Computed values

| Compound | Space group | System | lab value | Functional | Theoretical bandgap [eV] |
|---|---|---|---|---|---|
| tetragonal silver monochloride (AgCl) | P4₂/mnm, no. 136 | (100) surface plane, 7.1 Å thick film | bulk AgCl (phase not stated): band gap 3.25 eV (indirect, T up to about 10 K) | HSE12 | 3.44 |
| AgCu2Al2 | P4/mbm | (100) surface, 10.7 Å film | - | DFT-HSE06 | 0.00 |
| (001)-oriented orthorhombic In₂PdCa surface | Cmcm, no. 63 | 11.6 Å thick film | - | DFT-HSE06 | 0.00 |
| Pd4Ni | - | (001) film, about 9 Å thick ({100} on the underlying cubic axes), with Au for the outermost Pd | - | DFT (LDA) | 0.00 |
| (001)-oriented tetragonal YGe surface | I4₁/amd, no. 141 | 16.0 Å thick film | bulk YGe (Cmcm): band gap 0 eV (metallic, no gap) | MVS | 0.00 |
| tetragonal LaNaCs₂Br₅Cl | I4mm, no. 107 | - | - | HSE06@PBE | 5.72 |
| (001)-oriented orthorhombic TlO₄Cl surface | Pnma, no. 62 | 3.7 Å thick film | - | DFT-HSE06 | 5.90 |
| (110)-oriented tetragonal AuNiTi₂ surface | P4mm, no. 99 | 4.5 Å thick film | - | DFT-HSE06 | 0.00 |
| (112̄0)-oriented rhombohedral ZnHg₂MgTe₄ surface | R3m, no. 160 | 9.0 Å thick film | - | DFT-HSE06 | 1.86 |
| (100)-oriented tetragonal Pd₂LaSbP surface | P4/nmm, no. 129 | 6.7 Å thick film | - | r2SCAN+SOC | 0.00 |
| Pb5S2SeTe2 | C2/m | - | - | HISS | 1.04 |
| (110)-oriented tetragonal Rh₈Cr surface | I4/mmm, no. 139 | 11.3 Å thick film | - | DFT-HSE06 | 0.00 |
| tetragonal Al₅As₄P | I4̄, no. 82 | - | - | r2SCAN+rVV10 | 1.76 |
| hexagonal Hf₂CSi | P6₃/mmc, no. 194 | - | - | DFT-HSE06 | 0.00 |
| (100)-oriented tetragonal GaIn₄NAs₄ surface | I4̄, no. 82 | 9.1 Å thick film | - | DFT-PBEsol | 0.91 |
| (001)-oriented orthorhombic RhTi₂ surface | Cmcm, no. 63 | 8.7 Å thick film | bulk RhTi2 (phase not stated): band gap 0 eV (a metal, no gap) | DFT-r2SCAN | 0.00 |
| cubic lead hexafluorozirconate (PbZrF₆) | Fm3̄m, no. 225 | - | - | DFT-PBEsol | 5.37 |
| monoclinic Pt₂WTiSi₄ | P2/m, no. 10 | - | - | DFT-HSE06 | 0.00 |
| (110)-oriented tetragonal AlRu₂Ta₃ surface | P4/mmm, no. 123 | 8.4 Å thick film | - | HSE12s+SOC | 0.00 |
| orthorhombic FeLaSi₂ | Cmcm, no. 63 | - | - | DFT-PBEsol | 0.00 |
| (100)-oriented tetragonal CrTiHf₂N₄ surface | I4̄m2, no. 119 | 10.9 Å thick film | - | PBEsol+DMFT | 0.00 |
| Rb₂TeO₂F₄ | - | (110) surface slab, approximately 10 Å in thickness, {10-10}-oriented in the parent hexagonal frame, thallium in place of the outermost rubidium | - | HISS | 5.20 |
| chalcopyrite AGS | - | - | band gap 2.73 eV | optPBE-vdW | 1.09 |
| monoclinic silver indium disulfide (AgInS₂) | C2/m, no. 12 | - | AgInS2 (chalcopyrite, I-42d): band gap 1.87 eV (direct) | evGW0@PBEsol | 2.07 |
| monoclinic OsRu₃Te₄Se₄ | C2/m, no. 12 | - | - | PBEsol+DMFT | 0.24 |
| (100)-oriented tetragonal Ni₂Pt₄CoFe surface | I4/mmm, no. 139 | 3.8 Å thick film | - | DFT-r2SCAN | 0.00 |
| (110)-oriented cubic IrPbNaH₆ surface | F4̄3m, no. 216 | 7.8 Å thick film | - | GW (G0W0@PBE) | 3.43 |
| tetragonal Pt₅PdYb₂ | I4/mmm, no. 139 | - | - | DFT-PBEsol | 0.00 |
| (111)-oriented cubic Ni₆Pd₂N surface | Fm3̄m, no. 225 | 4.2 Å thick film | - | DFT-HSE06 | 0.00 |
| (110)-oriented tetragonal IrW surface | P4/mmm, no. 123 | 7.8 Å thick film | - | DFT-HSE06 | 0.00 |
| (110)-oriented cubic CrMo₂W surface | F4̄3m, no. 216 | 8.7 Å thick film | - | DFT-PBEsol | 0.00 |
| (101̄0)-oriented hexagonal Al₆RuSi₂ surface | P6̄2m, no. 189 | 5.8 Å thick film | - | MS1 | 0.00 |